Calculated properties

With r²SCAN+rVV10, we obtain for SmRh(111) covered by Ir(111) an interface separation energy of 4.01 J m⁻², a shortest interatomic distance across the interface of 2.67 Å and a work function difference (Ir minus SmRh) of 1.73 eV. With r²SCAN+rVV10, we obtain for Pa-3 RuTe2(110) on F-43m GaP(110) an interface separation energy of 1.14 J m⁻², a shortest interatomic distance across the interface of 2.47 Å and an interface dipole of -0.465 eV. With r²SCAN+rVV10, we obtain for Fm-3m Cu(111) on Cmcm CrB(111) an interface separation energy of 3.44 J m⁻², a shortest interatomic distance across the interface of 1.97 Å and a work function difference (Cu minus CrB) of -0.175 eV. Calculations on R-3c AlF3(10-14) on Fm-3m RbBr(100), fit 4 with r²SCAN+rVV10 yield an interface separation energy of 0.435 J m⁻², a shortest interatomic distance across the interface of 2.48 Å and an interface dipole of 2.67 eV. With r²SCAN+rVV10, we obtain for monoclinic BiVO4(110) covered by SnWO4(110) an interface separation energy of 0.589 J m⁻², a shortest interatomic distance across the interface of 2.20 Å and an interface dipole of 1.05 eV. Calculations on BaSe3(100) covered by RbAu(110) with r²SCAN+rVV10 yield an interface separation energy of 1.03 J m⁻², a shortest interatomic distance across the interface of 2.44 Å and an interface dipole of -2.72 eV. Calculations on Rb3AuO(110) covered by Pd(110) with r²SCAN+rVV10 (remark: this method failed a lab check: work of separation) yield an interface separation energy of 1.39 J m⁻². With r²SCAN+rVV10, we obtain for AlP(110) covered by InAs(110) an interface separation energy of 0.840 J m⁻², a shortest interatomic distance across the interface of 2.35 Å and an interface dipole of -0.108 eV.